* amorphous SiO2 with a free OH density of 1.4 nm⁻², etch step (*O)2Si(OH)2 + H2O(g) + H2O(g) → (*O)Si(OH)3 + *OH + H2O(g) (H2O breaking the Si-O back bond, with a second H2O as the proton's relay; once the site has reacted with 1 H2O), initial d(Si-O) = 1.61, 1.62, 1.63, 1.63 Å at the reacting Si, 1.63 Å bond broken, cell area 1.45 nm²: rev-vdW-DF2//r²SCAN+rVV10 (remark: r2SCAN+rVV10 missed its lab check on barriers; one patch of a glass that a learned potential made; one site of one small amorphous model; the barrier may be largely the molecule's release from another site; the surface is metastable, as it has a lower form) activation barrier (from the adsorbed state) 0.81 eV, transition-state energy (relative to the separated reactants) -0.36 eV, reverse barrier (from the adsorbed products) 0.24 eV
* otherwise H-covered Ge(110), reaction GeCl2(g) → GeCl2* (addition to dangling bonds; the Ge atom bridges the two sites) at two bonded surface atoms (bare Ge and bare Ge), 1.36 nm² cell: rev-vdW-DF2//r²SCAN+rVV10 (remark: r2SCAN+rVV10 missed its lab check on barriers; a barrierless path may exist; a lower path may exist) activation barrier (from the adsorbed state) 0.25 eV, transition-state energy (relative to the separated reactants) -0.50 eV, reverse barrier 0.00 eV